compound  symmetry  theory  volume-normalised absorption cross-section of a small spherical particle in water over 400–700 nm [μm²/μm³]  volume-normalised absorption cross-section of a small spherical particle in water over 700–1350 nm [μm²/μm³]
Ca3In  P63/mmc  DFT-r2SCAN  34  4.2
Cu2La4N  I4/mmm  DFT-r2SCAN  23  7.9
Pd3Sr2Ge  R-3m  DFT-r2SCAN  25  6.5
Al3GaSr2  Pmm2  DFT-r2SCAN  15  6.1
GaPtZr  P-62c  DFT-r2SCAN  11  3.2
Au6ScY2  C2/m  DFT-r2SCAN  19  7.0
SnAlY2C  P4/mmm  DFT-r2SCAN  16  6.7
Sc5NiRh4  P4/mmm  DFT-r2SCAN  22  6.1
CuTe (cupric telluride)  P-3m1  r2SCAN+rVV10  35  9.2
GaRh2Mg4Si  P-6m2  DFT-r2SCAN  19  4.7
Ga2AgPtCa  P4/nmm  DFT-r2SCAN  28  4.1
Al3Pt4Zr  R-3m  DFT-r2SCAN  19  4.2
In9Zn2Sr3  Immm  DFT-r2SCAN  12  4.1
Pt5La3Si  Imma  DFT-r2SCAN  15  5.2
Ba2AlBiAs  P21/m  r2SCAN+rVV10  12  8.7
AgPdTi  P4/nmm  DFT-r2SCAN  18  4.3